Relaxed structures from a DFT study of interstitial Fe inside the layer in free-standing monolayer InSe

They can include metastable forms and reference structures, such as a clean host or a free molecule. Learned potentials proposed many of the starting structures, and made any amorphous part.

A slab (FeIn72Se72, charge -1, net moment 3 μB), relaxed in r2SCAN+rVV10:
145
Lattice="24.0428 0 0 -12.0214 20.8217 0 0 0 21" pbc="T T F"
Se -0.031 2.386 7.742
Se 9.934 19.648 7.739
Se 4.005 2.349 7.805
Se 16.016 2.315 7.848
Se -2.019 5.803 7.844
Se 6.015 5.794 7.846
Se 18.022 5.788 7.848
Se 0 9.255 7.846
Se 4.004 9.252 7.85
Se -6.001 12.707 7.846
Se 6.007 12.722 7.849
Se 10.008 12.711 7.844
Se -7.978 16.162 7.81
Se 4.003 16.19 7.846
Se 11.986 16.175 7.802
Se -5.964 19.644 7.81
Se -1.986 19.661 7.847
Se 5.983 19.664 7.844
Se 8.003 2.305 7.881
Se 12.014 2.312 7.856
Se 20.025 2.316 7.869
Se 2 5.773 7.873
Se 10.014 5.782 7.856
Se 14.018 5.784 7.855
Se -4.01 9.255 7.851
Se 8.011 9.252 7.854
Se 12.018 9.252 7.854
Se 16.023 9.255 7.854
Se -2 12.72 7.85
Se 2.003 12.721 7.851
Se 14.024 12.733 7.879
Se -4.006 16.19 7.876
Se 0.002 16.189 7.851
Se 8.019 16.197 7.872
Se 1.999 19.662 7.851
Se -9.932 19.616 8.043
In 23.842 0.108 9.026
In 12.024 -0.001 9.132
In 16.014 0.004 9.128
In 4.178 0.101 9.141
In 1.978 3.429 9.114
In -2.005 3.491 9.117
In 5.994 3.486 9.132
In 10.015 3.471 9.135
In 14.016 3.471 9.13
In 18.013 3.478 9.126
In -0.008 6.944 9.124
In 4.009 6.94 9.128
In 8.013 6.942 9.132
In 12.016 6.94 9.132
In 16.021 6.942 9.129
In 20.023 6.946 9.127
In -2.003 10.407 9.126
In 2.002 10.408 9.126
In 6.006 10.41 9.127
In 10.013 10.406 9.13
In 14.02 10.408 9.133
In 18.031 10.404 9.131
In -7.99 13.875 9.134
In -4.005 13.866 9.131
In 0.001 13.877 9.128
In 4.006 13.879 9.126
In 8.012 13.874 9.127
In 11.997 13.883 9.128
In 14.018 17.151 9.141
In 2.004 17.348 9.126
In -6.023 17.355 9.126
In -1.993 17.352 9.131
In 6 17.352 9.124
In 10.036 17.388 9.114
In -3.992 20.798 9.136
In 7.993 20.808 9.117
Fe -10.327 19.841 10.391
In 12.027 -0.001 11.919
In 16.021 0.003 11.914
In 4.217 0.109 11.889
In 23.852 0.107 11.896
In 1.98 3.429 11.907
In -1.995 3.483 11.913
In 5.993 3.486 11.923
In 10.015 3.47 11.92
In 14.018 3.47 11.918
In 18.017 3.475 11.911
In -0.007 6.941 11.91
In 4.009 6.939 11.913
In 8.013 6.941 11.919
In 12.016 6.94 11.92
In 16.022 6.941 11.917
In 20.026 6.941 11.913
In -2.001 10.405 11.915
In 2.003 10.407 11.913
In 6.006 10.41 11.916
In 10.014 10.407 11.918
In 14.021 10.408 11.919
In 18.033 10.401 11.918
In -7.986 13.873 11.924
In -4.003 13.863 11.917
In 0.003 13.876 11.915
In 4.007 13.879 11.913
In 8.014 13.875 11.912
In 11.996 13.885 11.92
In 14.032 17.109 11.888
In 2.007 17.348 11.915
In -6.016 17.35 11.921
In -1.99 17.351 11.917
In 6.003 17.352 11.909
In 10.038 17.388 11.907
In -3.988 20.797 11.926
In 8.007 20.802 11.913
Se -9.954 19.625 12.835
Se 3.994 2.347 13.238
Se 8.002 2.306 13.176
Se 12.017 2.312 13.196
Se 16.022 2.314 13.194
Se 20.033 2.312 13.16
Se -2.013 5.793 13.191
Se 1.999 5.767 13.16
Se 6.012 5.795 13.203
Se 10.014 5.783 13.197
Se 14.02 5.783 13.194
Se 18.026 5.784 13.193
Se -4.005 9.249 13.192
Se 0.002 9.25 13.192
Se 4.003 9.252 13.192
Se 8.01 9.254 13.193
Se 12.017 9.253 13.196
Se 16.025 9.253 13.195
Se -5.996 12.703 13.207
Se -1.996 12.716 13.194
Se 2.006 12.72 13.19
Se 6.008 12.724 13.191
Se 10.006 12.713 13.201
Se 14.022 12.734 13.173
Se -7.967 16.163 13.249
Se -4 16.186 13.173
Se 0.007 16.187 13.194
Se 4.008 16.19 13.192
Se 8.024 16.202 13.159
Se 11.982 16.184 13.237
Se -5.963 19.634 13.249
Se -1.98 19.657 13.208
Se 2.006 19.661 13.194
Se 5.996 19.664 13.19
Se -0.017 2.351 13.26
Se 9.975 19.655 13.261

A slab (FeIn72Se72, charge -1, net moment 3 μB), relaxed in HSE06:
145
Lattice="24.2335 0 0 -12.1167 20.9868 0 0 0 21" pbc="T T F"
Se -9.92 19.745 7.625
Se 4.07 2.328 7.801
Se 8.106 2.343 7.794
Se 12.137 2.34 7.821
Se -2.014 5.847 7.79
Se 2.027 5.846 7.826
Se 6.071 5.847 7.812
Se 10.113 5.848 7.817
Se 14.151 5.835 7.843
Se 0.01 9.322 7.846
Se 4.051 9.338 7.827
Se 8.09 9.349 7.828
Se 12.123 9.343 7.833
Se 16.16 9.332 7.84
Se -6.039 12.808 7.821
Se -2.005 12.814 7.831
Se 2.031 12.825 7.835
Se 6.068 12.838 7.843
Se 14.137 12.833 7.83
Se 10.102 12.854 7.849
Se -8.043 16.294 7.819
Se -4.008 16.305 7.812
Se 0.021 16.316 7.834
Se -5.98 19.803 7.777
Se -1.977 19.814 7.801
Se 0.014 2.317 7.873
Se 16.169 2.322 7.882
Se 20.193 2.325 7.947
Se 18.186 5.831 7.871
Se -4.031 9.312 7.856
Se 4.059 16.332 7.881
Se 8.072 16.349 7.886
Se 12.125 16.348 7.86
Se 2.047 19.822 7.859
Se 6.078 19.823 7.855
Se 10.162 19.859 7.997
In 8.12 0.005 9.044
In -8.022 20.953 9.029
In 12.134 0.007 9.076
In 2.037 3.49 9.058
In 6.077 3.501 9.05
In 10.112 3.509 9.062
In 14.145 3.5 9.099
In -3.996 6.97 9.107
In -0.017 6.971 9.084
In 4.044 6.999 9.075
In 8.087 7.01 9.068
In 12.128 7.009 9.082
In 16.167 7.004 9.103
In -6.048 10.488 9.093
In -2.009 10.485 9.093
In 2.029 10.491 9.087
In 6.065 10.504 9.086
In 10.106 10.519 9.087
In 14.142 10.509 9.088
In -8.058 13.976 9.078
In -4.026 13.982 9.078
In 0.01 13.985 9.088
In 4.046 13.99 9.102
In 8.079 14.014 9.112
In 12.131 14.021 9.1
In -10.047 17.523 9.054
In -6.028 17.486 9.057
In -2.003 17.489 9.071
In 2.027 17.49 9.107
In 6.068 17.535 9.147
In -11.773 20.899 9.139
In 4.083 20.966 9.126
In -1.989 3.505 9.151
In 18.174 3.507 9.151
In 10.108 17.507 9.15
In 20.212 0.021 9.257
In 22.696 0.684 11.178
In 4.038 0.017 11.847
In 8.093 0.01 11.838
In 6.091 3.517 11.847
In 12.08 0.009 11.871
Fe 1.01 0.168 11.85
In 2.057 3.474 11.853
In 10.104 3.513 11.86
In 14.122 3.506 11.896
In 18.135 3.52 11.943
In -4.019 6.991 11.916
In -0.011 6.974 11.893
In 4.039 6.991 11.873
In 8.087 7.016 11.866
In 12.121 7.015 11.88
In 16.154 7.018 11.901
In -6.058 10.501 11.89
In -2.016 10.488 11.891
In 2.021 10.483 11.884
In 6.057 10.494 11.884
In 10.104 10.524 11.886
In 14.135 10.522 11.887
In -8.07 13.994 11.872
In -4.04 13.99 11.878
In -0.006 13.98 11.887
In 4.023 13.966 11.898
In 8.063 14.005 11.909
In 12.12 14.047 11.897
In -6.059 17.501 11.856
In -2.028 17.49 11.871
In 1.99 17.479 11.905
In 10.051 17.548 11.942
In -10.093 17.585 11.866
In 3.963 20.964 11.932
In -2.051 3.586 11.958
In 6.009 17.484 11.959
In 7.739 20.896 12.069
Se 0.063 2.248 13.07
Se 8.098 2.338 13.105
Se 12.098 2.338 13.135
Se 4.106 2.353 13.112
Se 2.03 5.817 13.121
Se 6.077 5.844 13.116
Se 10.1 5.843 13.122
Se 14.129 5.845 13.144
Se -4.041 9.34 13.146
Se 0.006 9.321 13.136
Se 4.043 9.32 13.136
Se 8.088 9.341 13.132
Se 12.118 9.345 13.137
Se 16.148 9.353 13.147
Se -6.054 12.83 13.139
Se -2.025 12.822 13.14
Se 2.002 12.805 13.149
Se 10.105 12.85 13.144
Se 14.138 12.849 13.138
Se -8.072 16.322 13.088
Se -4.044 16.324 13.118
Se -0.031 16.308 13.143
Se 12.133 16.379 13.128
Se -6.022 19.84 13.083
Se -2.036 19.82 13.125
Se 16.107 2.327 13.172
Se 20.123 2.357 13.196
Se 18.163 5.87 13.172
Se 6.047 12.811 13.154
Se 3.983 16.279 13.167
Se 8.04 16.308 13.185
Se 1.928 19.81 13.161
Se 9.921 19.841 13.172
Se -2.013 5.902 13.261
Se -9.883 19.744 13.328
Se 5.79 19.72 13.375

A slab (FeIn72Se72, charge -2, net moment 2 μB), relaxed in r2SCAN+rVV10:
145
Lattice="24.0428 0 0 -12.0214 20.8217 0 0 0 21" pbc="T T F"
Se 2.02 5.963 7.345
Se 4.075 2.349 7.386
Se -5.853 19.594 7.355
Se 8.082 2.321 7.49
Se 0.068 2.392 7.503
Se 6.051 5.838 7.489
Se 10.065 5.811 7.541
Se 4.042 9.33 7.538
Se -9.916 19.686 7.501
Se -1.922 19.658 7.541
Se 12.094 2.318 7.569
Se 14.065 5.788 7.617
Se -4.009 9.24 7.626
Se -0.012 9.286 7.568
Se 8.054 9.315 7.568
Se 12.045 9.287 7.617
Se 16.036 9.258 7.642
Se -6.024 12.73 7.626
Se -2.002 12.726 7.602
Se 2.025 12.758 7.598
Se 6.054 12.793 7.635
Se -3.986 16.17 7.57
Se 0.04 16.198 7.599
Se 2.083 19.669 7.637
Se 16.103 2.307 7.674
Se -2.004 5.731 7.665
Se 18.059 5.752 7.662
Se 10.049 12.792 7.672
Se 14.01 12.764 7.661
Se -8.059 16.219 7.662
Se 4.066 16.229 7.688
Se 20.111 2.246 7.845
Se 8.099 16.3 7.821
Se 11.998 16.293 7.838
Se 6.142 19.686 7.817
Se 10.294 19.825 8.034
In 4.192 0.002 8.682
In 6.024 3.478 8.719
In 2.1 3.638 8.673
In 4.004 6.964 8.75
In 10.052 3.477 8.796
In 0.049 6.936 8.808
In 8.036 6.967 8.795
In 2.013 10.417 8.832
In -5.992 17.396 8.811
In -1.994 17.357 8.834
In -3.988 20.809 8.754
In 12.061 0.005 8.852
In 14.071 3.467 8.891
In -3.974 6.924 8.923
In 16.063 6.937 8.912
In 12.044 6.954 8.86
In -5.996 10.42 8.904
In -1.998 10.411 8.879
In 6.034 10.444 8.85
In 14.038 10.443 8.912
In 10.038 10.452 8.889
In -8.012 13.918 8.922
In -4.005 13.887 8.879
In 0.005 13.885 8.872
In 4.022 13.893 8.911
In 2.021 17.359 8.912
In 16.088 0.002 8.963
In -1.825 3.407 8.99
In 18.093 3.459 8.995
In 8.045 13.931 8.962
In 12.041 13.941 8.993
In -9.985 17.535 8.981
In 6.039 17.369 9.052
In 0.585 0.339 9.244
In 10.073 17.507 9.196
In 8.173 20.791 9.196
In 2.025 3.227 11.445
In 3.815 0.136 11.458
In 6.026 3.479 11.501
In 3.943 6.84 11.538
In -4.122 20.817 11.542
In 11.947 0.003 11.631
In 10.03 3.471 11.577
In 0.035 6.857 11.601
In 12.027 6.944 11.644
In 8.02 6.951 11.575
In 5.975 10.345 11.63
In 1.986 10.366 11.615
In -6.065 17.422 11.603
In -2.051 17.358 11.618
Fe 1.242 0.717 11.748
In 14.035 3.467 11.675
In -3.986 6.91 11.703
In 16.049 6.935 11.697
In -6.002 10.417 11.688
In -2.005 10.384 11.662
In 10.02 10.421 11.674
In 14.029 10.433 11.696
In 3.966 13.836 11.695
In 7.953 13.796 11.737
In -8.031 13.917 11.702
In -4.031 13.893 11.662
In -0.029 13.864 11.656
In 1.945 17.338 11.696
In 3.902 20.81 11.738
In -1.852 3.335 11.795
In 18.058 3.445 11.774
In 12.011 13.918 11.772
In 5.928 17.304 11.835
In -10.064 17.55 11.785
In 11.105 20.354 11.871
In 9.856 17.285 11.995
In 7.863 20.714 11.994
Se 8.027 2.318 12.802
Se 2.003 5.624 12.799
Se 6.019 5.793 12.799
Se -6.142 19.741 12.805
Se 12.003 2.319 12.905
Se 4.137 2.389 12.884
Se -1.973 5.772 12.931
Se 10.009 5.779 12.871
Se 14.017 5.788 12.942
Se 0.003 9.194 12.887
Se 3.972 9.158 12.855
Se 8.009 9.236 12.903
Se 12.021 9.246 12.941
Se -2.028 12.71 12.929
Se 1.953 12.666 12.929
Se -8.014 16.231 12.928
Se -4.057 16.226 12.889
Se -0.075 16.179 12.93
Se -2.102 19.683 12.858
Se 15.996 2.313 13.006
Se 18.035 5.793 13.002
Se -4.004 9.249 12.957
Se 16.032 9.257 12.96
Se 5.935 12.618 12.967
Se -6.016 12.731 12.957
Se 10.001 12.697 13.004
Se 14.033 12.724 13
Se 3.885 16.123 13.016
Se 1.873 19.653 12.968
Se 20.047 2.312 13.066
Se 7.837 16.009 13.132
Se 12.028 16.207 13.065
Se 5.755 19.601 13.138
Se 0.033 2.267 13.216
Se -10.046 19.718 13.201
Se 9.437 19.33 13.655

A slab (FeIn72Se72, charge -2, net moment 2 μB), relaxed in r2SCAN+rVV10:
145
Lattice="24.0428 0 0 -12.0214 20.8217 0 0 0 21" pbc="T T F"
Se 19.836 2.388 7.182
Se 0.153 2.364 7.651
Se 10.049 19.532 7.658
Se 11.999 2.308 7.946
Se 15.96 2.288 7.854
Se 14.017 5.791 7.92
Se 18.031 5.855 7.866
Se 16.026 9.278 7.947
Se 1.99 19.647 7.949
Se 7.995 2.313 8.007
Se -2.005 5.704 7.985
Se 6.011 5.783 8.005
Se 10.015 5.78 7.985
Se -0.007 9.213 8.009
Se 4.009 9.244 8
Se -3.995 9.267 7.967
Se 8.017 9.253 8.001
Se 12.026 9.262 7.982
Se -2.008 12.728 7.993
Se 2.005 12.718 8.002
Se 6.019 12.725 7.994
Se 10.022 12.724 7.995
Se 14.02 12.746 8.002
Se -6.031 12.758 7.994
Se -4.039 16.213 8.005
Se -0.01 16.193 7.988
Se 4.03 16.211 7.992
Se 11.994 16.206 8.047
Se -8.063 16.254 8.008
Se -6.085 19.683 8.013
Se -2.044 19.668 7.993
Se 6.076 19.698 7.975
Se 3.987 2.338 8.052
Se 2.001 5.752 8.099
Se 8.044 16.209 8.07
Se -10.251 19.806 8.319
In 20.25 0.263 8.898
In 21.911 3.142 8.868
In 18.155 3.395 8.884
In 16.06 0.002 9.176
In 14.036 3.464 9.188
In -3.988 6.906 9.206
In 12.039 6.933 9.234
In 16.043 6.935 9.188
In -6.007 10.416 9.231
In 2.011 17.353 9.248
In -0.002 20.818 9.225
In 3.94 0.039 9.339
In 23.546 0.303 9.277
In 1.87 3.386 9.329
In 5.989 3.47 9.297
In 10.018 3.457 9.252
In -0.055 6.869 9.315
In 4.009 6.933 9.3
In 8.014 6.933 9.27
In -1.998 10.4 9.262
In 1.991 10.386 9.266
In 6.006 10.412 9.27
In 10.025 10.416 9.266
In 14.04 10.421 9.25
In -8.035 13.936 9.272
In -4.014 13.891 9.263
In -0.002 13.881 9.265
In 4.018 13.897 9.259
In 8.024 13.884 9.284
In 12.012 13.902 9.288
In -6.052 17.377 9.287
In -2.016 17.354 9.261
In 6.038 17.419 9.279
In 13.965 17.398 9.333
In 10.024 17.509 9.304
In -4.063 20.817 9.274
Fe 21.606 1.429 10.808
In 18.298 3.33 11.699
In 14.124 3.45 11.966
In 10.074 3.454 12.035
In -1.454 3.621 11.955
In -3.941 6.912 11.99
In 12.07 6.916 12.018
In 16.098 6.875 11.967
In -5.996 10.407 12.014
In -1.995 10.405 12.048
In 10.042 10.4 12.049
In 14.067 10.379 12.033
In -4.009 13.887 12.046
In 0.002 13.883 12.049
In 4.017 13.882 12.044
In -2.006 17.355 12.044
In 2.016 17.354 12.034
In 8.167 20.395 11.992
In 0.018 20.817 12.01
In 4.057 20.797 11.957
In 3.963 0.029 12.108
In 6.043 3.47 12.077
In -0.012 6.948 12.095
In 4.033 6.938 12.075
In 8.038 6.928 12.053
In 2.011 10.408 12.051
In 6.019 10.407 12.056
In -8.023 13.921 12.061
In 8.032 13.863 12.06
In 12.036 13.86 12.068
In 6.008 17.348 12.058
In -6.037 17.37 12.076
In 10.076 17.433 12.133
In 13.983 17.384 12.101
In -4.04 20.815 12.064
In 1.971 3.373 12.156
In 23.58 0.284 12.334
Se 20.32 2.209 12.937
Se 16.219 2.337 13.106
Se 18.102 5.617 13.112
Se -10.207 19.775 13.179
Se 8.076 2.313 13.327
Se 12.111 2.312 13.275
Se 2.031 5.786 13.311
Se 10.064 5.774 13.305
Se 14.083 5.754 13.265
Se -4.011 9.239 13.287
Se 8.034 9.247 13.322
Se 12.055 9.226 13.303
Se 16.072 9.187 13.276
Se 0.015 9.291 13.347
Se 4.019 9.265 13.34
Se -6.016 12.721 13.304
Se -2.006 12.73 13.32
Se 2.01 12.729 13.317
Se 6.012 12.716 13.331
Se 10.03 12.693 13.345
Se 14.053 12.684 13.322
Se -4.009 16.201 13.322
Se 0.003 16.203 13.315
Se 3.995 16.18 13.329
Se 8.025 16.173 13.298
Se 5.975 19.646 13.333
Se -1.993 19.676 13.302
Se 2.029 19.682 13.276
Se 4.088 2.333 13.396
Se 6.05 5.792 13.353
Se -2.008 5.854 13.398
Se 12.034 16.131 13.375
Se -8.025 16.217 13.371
Se -6.029 19.666 13.372
Se 0.202 2.408 13.818
Se 10.009 19.454 13.786

A slab (FeIn72Se72, charge -2, net moment 2 μB), relaxed in r2SCAN+rVV10:
145
Lattice="24.0428 0 0 -12.0214 20.8217 0 0 0 21" pbc="T T F"
Se 4.107 2.37 7.505
Se -0.076 2.294 7.687
Se -10.07 19.608 7.685
Se 9.882 19.585 7.723
Se 20.005 2.296 7.827
Se 7.969 16.154 7.824
Se 11.991 16.176 7.827
Se 5.954 19.644 7.825
Se 11.99 2.304 7.88
Se 15.998 2.304 7.851
Se 1.975 5.687 7.914
Se -2.003 5.793 7.895
Se 9.986 5.764 7.888
Se 14 5.772 7.872
Se 18.017 5.779 7.852
Se -4.022 9.246 7.864
Se -0.006 9.207 7.926
Se 3.972 9.197 7.928
Se 7.992 9.23 7.879
Se 12 9.236 7.872
Se 16.013 9.244 7.864
Se -6.024 12.714 7.865
Se -2.02 12.713 7.88
Se 1.977 12.698 7.889
Se 5.976 12.686 7.867
Se 9.996 12.702 7.851
Se 14.014 12.711 7.853
Se -8.005 16.188 7.895
Se -4.049 16.21 7.927
Se -0.035 16.184 7.889
Se 3.97 16.172 7.863
Se -6.104 19.684 7.912
Se -2.069 19.661 7.928
Se 1.954 19.652 7.867
Se 7.988 2.282 7.956
Se 5.97 5.776 7.956
In 11.893 20.746 9.029
In 3.776 0.141 9.052
In 2.01 3.191 9.056
In 5.864 3.385 9.131
In 18.029 3.448 9.114
In 22.06 3.415 9.087
In 14.005 3.45 9.142
In 11.992 6.922 9.15
In 16.017 6.925 9.134
In 20.026 6.925 9.142
In -2.017 10.39 9.15
In 9.991 10.402 9.142
In 14.007 10.407 9.134
In 18.02 10.403 9.139
In 3.988 13.864 9.146
In 7.987 13.867 9.123
In 12.001 13.888 9.114
In 16.011 13.878 9.143
In 1.98 17.341 9.146
In 5.995 17.341 9.116
In 9.975 17.34 9.119
In 13.989 17.397 9.086
In 3.982 20.804 9.123
In 7.985 20.789 9.118
In 9.988 3.452 9.179
In 0.03 6.864 9.208
In 3.92 6.86 9.219
In 7.985 6.923 9.178
In 1.986 10.388 9.184
In 5.983 10.378 9.156
In -4.031 13.876 9.151
In -0.02 13.869 9.16
In -2.031 17.346 9.185
In -6.06 17.411 9.208
In -4.118 20.786 9.217
In -0.041 20.812 9.157
Fe 3.413 1.965 10.881
In 1.099 0.633 11.424
In -1.959 3.42 11.876
In 5.915 3.416 11.926
In 18.05 3.447 11.896
In 14.02 3.454 11.926
In 12 6.927 11.934
In 16.023 6.925 11.917
In 20.032 6.928 11.923
In -2.025 10.416 11.931
In 6.018 10.434 11.937
In 10.002 10.414 11.926
In 14.01 10.412 11.917
In 18.02 10.402 11.923
In -4.012 13.857 11.932
In -0.004 13.878 11.945
In 4.012 13.888 11.93
In 8.023 13.919 11.905
In 12.011 13.907 11.896
In 16.017 13.881 11.923
In -10.038 17.413 11.875
In 2.013 17.35 11.931
In 6.037 17.366 11.904
In 10.043 17.494 11.908
In 0.025 20.815 11.938
In 4.045 20.809 11.905
In 8.151 20.771 11.908
In 10.003 3.457 11.956
In 1.97 3.826 12.03
In 7.996 6.933 11.956
In 0.012 6.96 12.003
In 3.955 6.973 12.007
In 1.998 10.421 11.968
In -5.987 17.347 12.003
In -1.997 17.34 11.969
In -7.724 20.618 12.038
In -4.004 20.761 12.005
Se 10.193 19.765 13.049
Se 20.042 2.302 13.144
Se 12.016 16.205 13.143
Se 7.983 2.308 13.191
Se 12.025 2.306 13.22
Se 16.034 2.306 13.179
Se 0.022 2.38 13.18
Se -2.026 5.759 13.177
Se 5.991 5.759 13.19
Se 10.009 5.778 13.231
Se 14.016 5.775 13.196
Se 18.02 5.767 13.184
Se -4.026 9.247 13.203
Se 12.01 9.249 13.196
Se 16.011 9.243 13.19
Se -0.034 9.306 13.236
Se 4.028 9.318 13.245
Se 8.01 9.26 13.22
Se -6.025 12.709 13.204
Se -2.01 12.719 13.218
Se 2.007 12.746 13.224
Se 10.014 12.732 13.179
Se 14.005 12.72 13.185
Se 6.027 12.752 13.197
Se -3.978 16.137 13.236
Se -8.046 16.185 13.178
Se 0.021 16.186 13.224
Se 4.025 16.204 13.189
Se 8.04 16.218 13.161
Se -9.949 19.648 13.181
Se -1.938 19.651 13.245
Se 2.036 19.664 13.198
Se 6.045 19.674 13.161
Se 3.983 2.305 13.297
Se 1.99 6.05 13.495
Se -5.786 19.518 13.492

A slab (FeIn72Se72, charge -2, net moment 4 μB), relaxed in r2SCAN+rVV10:
145
Lattice="24.0428 0 0 -12.0214 20.8217 0 0 0 21" pbc="T T F"
Se 19.946 2.244 7.279
Se -0.033 2.311 8.232
Se -2.009 5.736 8.23
Se 14.039 5.774 8.235
Se 12.032 9.242 8.246
Se 16.05 9.225 8.25
Se 10.027 12.716 8.246
Se 14.038 12.716 8.247
Se 8.026 16.188 8.233
Se 12.022 16.204 8.248
Se 2.017 19.658 8.238
Se 3.965 2.32 8.302
Se 8.013 2.31 8.266
Se 12.052 2.312 8.258
Se 16.087 2.325 8.258
Se 18.07 5.743 8.266
Se 1.986 5.758 8.315
Se 6.004 5.772 8.269
Se 10.024 5.774 8.254
Se -3.989 9.235 8.273
Se -0.002 9.192 8.302
Se 4.006 9.231 8.268
Se 8.018 9.241 8.254
Se -5.996 12.711 8.253
Se -1.988 12.704 8.266
Se 2.012 12.702 8.265
Se 6.019 12.711 8.253
Se -8.006 16.191 8.253
Se -3.995 16.186 8.261
Se 0.017 16.183 8.259
Se 4.033 16.198 8.256
Se -10.012 19.667 8.271
Se -6.007 19.666 8.266
Se -1.992 19.662 8.26
Se 6.062 19.686 8.257
Se 10.014 19.695 8.267
In 21.672 3.246 9.196
In 20.066 0.412 9.263
In 18.42 3.269 9.26
In -0.012 0.03 9.53
In 16.067 0.007 9.486
In 5.994 3.456 9.542
In 10.037 3.457 9.525
In 14.09 3.462 9.517
In -3.974 6.891 9.532
In 8.016 6.925 9.53
In 12.042 6.924 9.519
In 16.066 6.889 9.515
In -5.995 10.39 9.527
In 1.997 10.381 9.542
In 6.011 10.397 9.53
In 10.028 10.401 9.519
In 14.047 10.392 9.513
In -8 13.873 9.521
In -3.994 13.866 9.531
In 0.012 13.869 9.536
In 4.018 13.881 9.524
In 8.023 13.885 9.517
In 12.03 13.886 9.513
In -6.003 17.347 9.531
In -1.987 17.346 9.53
In -10.015 17.353 9.525
In 2.026 17.355 9.522
In 6.048 17.387 9.514
In 10.006 17.385 9.512
In -3.998 20.816 9.536
In 0.027 20.816 9.523
In 4.005 -0.001 9.551
In 1.909 3.446 9.596
In -0.055 6.848 9.596
In 3.996 6.919 9.557
In -1.992 10.387 9.551
Fe 20.152 2.368 11.222
In -1.693 3.635 12.191
In 0.018 0.035 12.322
In 16.054 -0.001 12.268
In 6.026 3.459 12.329
In 10.038 3.46 12.312
In 14.039 3.477 12.299
In 18.042 3.485 12.283
In -3.954 6.915 12.324
In 4.005 6.924 12.342
In 8.021 6.929 12.318
In 12.036 6.931 12.307
In 16.027 6.946 12.296
In -5.997 10.403 12.312
In -1.991 10.404 12.339
In 2.015 10.408 12.328
In 6.017 10.4 12.318
In 10.028 10.402 12.306
In 14.039 10.404 12.302
In -8 13.874 12.309
In -3.992 13.874 12.32
In 0.015 13.877 12.324
In 4.021 13.881 12.311
In 8.026 13.876 12.306
In 12.036 13.874 12.301
In -10.005 17.345 12.311
In -5.996 17.345 12.319
In -1.985 17.347 12.318
In 6.037 17.338 12.297
In 10.034 17.323 12.294
In 2.026 17.356 12.311
In -8.001 20.813 12.338
In -3.99 20.814 12.324
In 0.028 20.816 12.312
In 8.045 20.802 12.288
In 2 3.433 12.383
In -0.02 6.935 12.383
Se 4.054 2.297 13.626
Se 8.041 2.307 13.598
Se 12.045 2.31 13.587
Se 16.05 2.313 13.556
Se 20.175 2.38 13.617
Se 2.013 5.774 13.627
Se 6.026 5.775 13.606
Se 10.032 5.777 13.587
Se 14.034 5.783 13.593
Se 18.028 5.788 13.557
Se 4.021 9.249 13.606
Se 8.028 9.247 13.589
Se 12.034 9.248 13.58
Se -4.007 9.25 13.593
Se 0.023 9.281 13.626
Se 16.035 9.253 13.587
Se -6.001 12.719 13.591
Se -1.99 12.728 13.605
Se 2.025 12.728 13.598
Se 6.025 12.718 13.586
Se 10.032 12.716 13.578
Se 14.036 12.715 13.58
Se -8.001 16.183 13.589
Se -3.99 16.189 13.593
Se 0.023 16.196 13.591
Se 4.03 16.194 13.585
Se 8.031 16.181 13.591
Se 12.036 16.178 13.586
Se -10.008 19.644 13.594
Se 10.035 19.635 13.555
Se -5.988 19.652 13.604
Se -1.978 19.661 13.592
Se 2.037 19.669 13.585
Se 6.033 19.66 13.555
Se 0.069 2.259 13.72
Se -2.002 5.848 13.721
